Simulation summary

According to LDA, Ru2MnAs (space group No. 123) (spins parallel) has an electronic density of states near the Fermi level (within about 0.4 eV) of 0.725 states/eV per atom, a spin polarization ratio near the Fermi energy of 30.43 % and a maximum site-projected spin moment of 3.088 μB.

According to r2SCAN, TaYGe (space group No. 139) has a density ρ of 8.981 g/cm³, an average nearest-neighbor distance ⟨dNN⟩ of 2.849 Å, an a of 4.016 Å, a cell length c of 15.70 Å and a Ta-site bond length averaged over the 8 nearest neighbours of 2.820 Å.

According to LDA, Ga2Te5 (space group I4/m) has a harmonic average of the effective mass of holes over crystal directions of 0.436 m0.

At the HSE06 level, Cu6V2S4TeSe3 (space group Cm) shows a computed minimum vertical band gap of 1.819 eV.

At the LC-ωPBE level, Bi2Ba3P4 (space group No. 15) shows a computed minimum vertical band gap of 5.821 eV.

According to rev-vdW-DF2, beta-gallium(II) sulfide (+1.5% uniaxial strain along [11-20]) has a harmonic average of the effective mass of holes over crystal directions of 0.366 m0, a ΔE vs. the undeformed cell of 1.390 meV/atom and a uniaxial stress (tension positive) of 1.468 GPa.

According to WC, CsH (space group Fm-3m) (on the lattice of RbH) has a bulk modulus B of 18 GPa. In experiments on unstrained CsH (6-coordinated), the bulk modulus is 8 GPa.

At the SevenNet-l3i5 (machine-learned potential) level, RhIr2Fe (space group No. 119) shows a heat of formation of -0.01 eV/atom.